{"compound": "double perovskite strontium aluminum niobate", "method": "HISS", "mean electron effective mass [electron masses]": 0.86}
{"compound": "LuSF", "space_group": "R-3m", "method": "TASK", "mean electron effective mass [electron masses]": 0.56}
{"compound": "dialuminum triselenide", "space_group": "Pna21, #33", "system": "+0.8% [100] uniaxial strain", "method": "PBEsol", "remark": "doubtful", "mean electron effective mass [electron masses]": 0.13}
{"compound": "HgZn3S4", "space_group": "P3m1, #156", "system": "-2% (0001) biaxial strain", "method": "GLLB-SC", "mean electron effective mass [electron masses]": 0.17}
{"compound": "C2N2S", "space_group": "Cmce", "system": "on the lattice of C2N2Se", "method": "mTASK", "mean electron effective mass [electron masses]": 1.56}
{"compound": "Pb3STe2", "space_group": "Immm", "system": "+3% biaxial strain in the (010) plane, other dimensions held", "method": "r2SCAN", "remark": "doubtful", "mean electron effective mass [electron masses]": 0.17}
{"compound": "ZnSnS3", "space_group": "R-3, #148", "method": "PBEsol", "mean electron effective mass [electron masses]": 0.14}
{"compound": "Na3TeF", "space_group": "Pm-3m", "method": "WC", "mean electron effective mass [electron masses]": 0.23}
{"compound": "C12H24N2S2", "space_group": "P-1, #2", "system": "at 4.5 gigapascals", "method": "LDA", "mean electron effective mass [electron masses]": 2.63}
{"compound": "C22H24S4", "space_group": "P-1", "method": "r²SCAN+rVV10", "remark": "doubtful", "mean electron effective mass [electron masses]": 6.28}
{"compound": "Ag2SbInTe4", "space_group": "C2, #5", "system": "using the Ag2SbGaTe4 cell parameters", "method": "HSE06", "mean electron effective mass [electron masses]": 0.31}
{"compound": "MgCdH4F8", "space_group": "F222, #22", "method": "HSE06", "mean electron effective mass [electron masses]": 0.58}
{"compound": "W2MoS4Te2", "space_group": "Cm, #8", "system": "+2% [010] uniaxial strain", "method": "optB88-vdW", "remark": "doubtful", "mean electron effective mass [electron masses]": 0.75}
{"compound": "BaSrO4", "space_group": "C2/m, #12", "system": "at 12 gigapascals", "method": "LDA", "mean electron effective mass [electron masses]": 0.51}
{"compound": "MnGeF4", "space_group": "R-3m", "method": "rVV10", "mean electron effective mass [electron masses]": 0.63}
{"compound": "Pd3Ta2S8", "space_group": "P-3m1, #164", "method": "r²SCAN+D3(BJ)", "mean electron effective mass [electron masses]": 1.28}
{"compound": "BaSiP2O8", "space_group": "C2/m, #12", "system": "-2.4% (001) biaxial strain", "method": "PBEsol", "mean electron effective mass [electron masses]": 0.52}
{"compound": "Na2MgSiS4", "space_group": "I-42m, #121", "system": "using the Na2MgGeS4 cell parameters", "method": "PBEsol", "mean electron effective mass [electron masses]": 0.26}
{"compound": "C12H12S4", "space_group": "P21/c", "system": "at 2 GPa", "method": "r²SCAN+D3(BJ)", "remark": "doubtful", "mean electron effective mass [electron masses]": 9.22}
{"compound": "hexagonal zinc metatitanate", "system": "+0.5% [0001] uniaxial strain", "method": "r2SCAN", "remark": "doubtful", "mean electron effective mass [electron masses]": 3.16}
{"compound": "KAgTlAlS4", "space_group": "I-4, #82", "method": "r2SCAN", "mean electron effective mass [electron masses]": 0.30}
{"compound": "MgCu2SiSSe3", "space_group": "Cm, #8", "system": "+0.8% (001) biaxial strain", "method": "PBEsol", "mean electron effective mass [electron masses]": 0.14}
{"compound": "Cs3Cl2Br", "space_group": "P-6m2, #187", "system": "+1.6% axial strain along [0001] at fixed cross-section", "method": "rSCAN", "mean electron effective mass [electron masses]": 0.41}
{"compound": "K2NaTa3O9", "space_group": "P-3m1", "method": "TASK", "mean electron effective mass [electron masses]": 0.44}
{"compound": "In2GaAlN4", "space_group": "Imm2, #44", "system": "+2% biaxial strain in (001), no Poisson relaxation", "method": "r2SCAN", "mean electron effective mass [electron masses]": 0.13}
{"compound": "WInO4", "space_group": "P-3m1, #164", "system": "-3% (10-10) biaxial strain", "method": "r2SCAN", "mean electron effective mass [electron masses]": 2.01}
{"compound": "Cs2KRbMg2Cd2Sb4", "space_group": "Fmm2", "system": "+2.4% uniaxial strain along [100]", "method": "HSE06", "mean electron effective mass [electron masses]": 0.18}
{"compound": "Ba3ZrTi2O9", "space_group": "Amm2, #38", "system": "at 6 gigapascals", "method": "r2SCAN", "mean electron effective mass [electron masses]": 0.66}
{"compound": "wurtzite zinc monoselenide", "system": "-3% [11-20] uniaxial strain", "method": "GLLB-SC", "mean electron effective mass [electron masses]": 0.12, "measured": "unstrained ZnSe (F-43m): electron mass 0.142 m_e (from low-temperature measurements)"}
{"compound": "C6H8B2Te4", "space_group": "P-1, #2", "method": "r²SCAN+D3(BJ)", "mean electron effective mass [electron masses]": 1.72}
{"compound": "HfTi2Pt4Sb4", "space_group": "Ama2, #40", "method": "PBEsol", "remark": "doubtful: it relaxed to a cell whose proportions differ from the given one's by over 8%", "mean electron effective mass [electron masses]": 0.58}
{"compound": "Cd4STe3", "space_group": "P-43m, #215", "method": "LDA", "mean electron effective mass [electron masses]": 0.05}